{"compound": "Cl3 O1 Ru1", "space_group": "P4_2/mnm, tetragonal", "method": "r2SCAN+rVV10", "density [g/cm³]": 3.66, "energy above competing phases [meV/atom]": 21, "cohesive energy [eV/atom]": 3.51}
{"compound": "Li8MgGe", "space_group": "Pmm2", "method": "DFT (PBE)", "net magnetic moment [μB/atom]": 0.00}
{"compound": "β-KBiP2Se6", "method": "PBE+D3", "net magnetic moment [μB/atom]": 0.00}
{"compound": "CuAuI2", "space_group": "Cmme", "method": "r2SCAN meta-GGA", "electronic permittivity by r2SCAN": 6.29}